compound  case  functional  remark  result
reaction Hf(N(CH3)2)3(Cp)* → Hf(N(CH3)2)3* + (Cp)* on Si-terminated HfSi(210) (axes b < c < a)  -  RPBE//rev-vdW-DF2  DFT didn't follow the whole path  transition-state energy relative to the gas-phase reactant 1.16 eV
Si₅₂N₅₆H₁₆ supercell representing Si-rich amorphous SiN:H with 13 at% H  reaction Si-H + HCl → Si-Cl + H2 of one molecule with one Si-H bond, at one 1.48 Å bond picked as typical, with the attacked Si bonded to 1 H and 3 N, and the leaving H to 1 Si  r2SCAN on r2SCAN+rVV10 geometries  not checked against measurements; the glass is a bond-switching model  initial-state energy (molecule next to the bond) referenced to the free gas and the bare glass -0.12 eV
isolated Mg atom adsorbed at the B-type ledge of Zn(0001) (triangular microfacet geometry)  -  r2SCAN+rVV10  this method missed its lab check on barriers  hopping activation energy on the upper side of the step, on the terrace 0.015 eV; activation energy for adatom hopping along the foot of the step 0.172 eV; energy barrier for an adatom at the upper step edge to hop down to the lower terrace 0.080 eV; Ehrlich–Schwöbel barrier via hopping (saddle-point energy at the step minus that on the terrace) -0.026 eV; step-descent barrier by exchange, from the upper step edge 0.031 eV; saddle-point energy for step descent by exchange relative to the terrace-diffusion saddle point -0.074 eV
gas-phase ion-pair formation e⁻ + Ti(MeCp)H3 → TiH3⁺ (rearranged) + MeCp⁻ + e⁻  -  ωB97M-V//ωB97X-D3(BJ)  not checked against measurements; unsure, as CCSD(T) disagrees  0 K thermochemical limit for the reaction 9.25 eV
amorphous-phase GeSe₂  reaction Ge-Se + HCl → Ge-Cl + H-Se of one molecule with one Ge-Se bond, at one 2.35 Å bond picked as typical, with the attacked Ge bonded to 4 Se, and the leaving Se to 2 Ge at an angle of 107° to the bond  PBE0-D3(BJ) on r2SCAN+rVV10 geometries  a learned potential made the glass; the highest of 2 saddles  theoretical HOMO–LUMO gap of the transition-state cell at Γ 2.20 eV
otherwise clean InP(110)  reaction AsH3(g) + CH3* → AsH2* + CH4(g) (exchange with a surface group; the molecule's H atom bonds to the surface group's C atom, and the rest of the molecule stays on the surface) at a surface In atom, a neighbouring P bears H, 1.47 nm² cell  HSE06-D3(BJ)//r2SCAN+rVV10  not checked against measurements  energy barrier measured from the adsorbed state 0.92 eV; energy of the transition state above the separated reactants 0.05 eV; E_b,rev referenced to the adsorbed products 1.57 eV
the gas-phase ligand exchange TaH2(CH3)Cl2 + SiH4 → TaH3Cl2 + SiH3CH3  -  ωB97X-D3(BJ)  -  ΔS‡(298 K, 1 bar) relative to separated reactants on the singlet surface -161.7 J/(mol K); ZPE contribution to ΔH‡ relative to the separated reactants on the singlet surface 15.1 kJ/mol
hydroxylated α-Al₂O₃(0001) slab bearing 15.3 bridging OH per square nanometer of surface  band of the wag of CH2 bonded to C and Ru (mixed with the bend of OH bonded to two Al; 2 modes per cell) at the reacting site after the step Ru(dmbd)(CO)3 → Ru(dmbd)(CO)2* + CO (dmbd = 2,3-dimethylbutadiene), 1.4 nm² cell  GGA-PBEsol  such values missed their lab check in r2SCAN+rVV10; the product may have lower forms  intensity-weighted ⟨ν̃_harm⟩ 945 cm⁻¹